DFT results

LC-ωPBE-D3(BJ)/SMD//B3LYP-D4 predicts that the aqueous cleavage of the Ge-Ge bond of GeH2(OH)-GeH3 (a cluster model of germanium) by HF (3 further explicit waters, etchant at 1 mol/L, associative path) (remark: this method missed its lab check; no saddle was found, so a constrained structure stands in for it; in ωB97M-V/SMD it lies below a neighboring minimum, so is no barrier from that side) has a relative Gibbs energy of TS2 (Ge-Ge cleavage, 25 °C, separated reactants = 0) of 155.3 kJ mol⁻¹.

DLPNO-CCSD(T)/CBS//B3LYP-D4 plus ωB97M-V/SMD solvation predicts that the wet-etch step in which aqueous F⁻ breaks the Si-O bond of the SiO₂ cluster model Si(OH)F₂-OSiH₃ (2 additional explicit water molecules, 1 M etchant, associative mechanism) (remark: this method missed its lab check; in ωB97M-V/SMD it lies below a neighboring minimum, so is no barrier from that side) has a G(TS2) − ΣG(isolated reactants) for the Si–O bond-forming step at 25 °C of 6.5 kJ mol⁻¹.

r2SCAN-D4/SMD//B3LYP-D4 gives the aqueous cleavage of the Si-O bond of Si(NHSiH3)(OSiH3)(OH)-OSiH3 (a cluster model of silicon oxynitride) by acid hydrolysis with H3O⁺ (3 further explicit waters, etchant at 1 mol/L, associative path) (remark: this method missed its lab check; in ωB97M-V/SMD it lies below a neighboring minimum, so is no barrier from that side) a ΔG of TS2 vs. separated reactants (H transfer, 25 °C) of 32.7 kJ mol⁻¹.

ωB97M-V/C-PCM//B3LYP-D4 gives aqueous Si–Si hydrolysis of the silicon model cluster SiH(SiH₃)₂–SiH₃ (model with 3 extra explicit waters, reacting directly in pure water without forming an adduct) (remark: this method missed its lab check; in ωB97M-V/SMD it lies below a neighboring minimum, so is no barrier from that side) a ΔG(TS2, 2 H transfers) vs. separated reactants at 25 °C of 140.3 kJ mol⁻¹.

r2SCAN-D4/SMD//B3LYP-D4 predicts that the aqueous cleavage of the Ge-Si bond of GeH3-SiH3 (a cluster model of SiGe) by water (3 further explicit waters, in pure water, direct path with no adduct) (remark: this method missed its lab check; in ωB97M-V/SMD it lies below a neighboring minimum, so is no barrier from that side) has a ΔG(TS2, 2 H transfers) vs. separated reactants at 25 °C of 163.2 kJ mol⁻¹.

ωB97M-V/C-PCM//B3LYP-D4 predicts that the aqueous cleavage of the B-O bond of B(OH)2-OSi(OH)3 (a cluster model of borosilicate glass) by acid hydrolysis with H3O⁺ (1 further explicit water, etchant at 1 mol/L, associative path) (remark: this method missed its lab check; in ωB97M-V/SMD it lies below a neighboring minimum, so is no barrier from that side; with so few waters the separated reactants lie too high, so the etchant seems too reactive) has a ΔG of TS2 vs. separated reactants (H transfer, 25 °C) of 66.4 kJ mol⁻¹.

LC-ωPBE-D3(BJ)/SMD//B3LYP-D4 gives the aqueous reaction of OH⁻ and N(CH₃)₄⁺ with Si(NHSiH₃)₂F-NHSiH₃ (a model cluster for Si3N4) that breaks the Si–N bond (3 additional explicit water molecules, 1 M preassociated etchant, associative pathway) (remark: this method missed its lab check; in ωB97M-V/SMD it lies below a neighboring minimum, so is no barrier from that side) a ΔG of TS2 vs. separated reactants (H transfer, 25 °C) of 8.7 kJ mol⁻¹.

LC-ωPBE-D3(BJ)/SMD//B3LYP-D4 gives rupture of the Si–O bond of Si(OH)₃-OSiH₃ (a molecular model of SiO₂) on attack by acetic acid in water (3 additional explicit water molecules, 1 M etchant, associative mechanism) (remark: this method missed its lab check; in ωB97M-V/SMD it lies below a neighboring minimum, so is no barrier from that side) a Gibbs energy of the Si–O cleavage/H-transfer transition state TS2 at 25 °C relative to the reactants at infinite separation of 77.2 kJ mol⁻¹.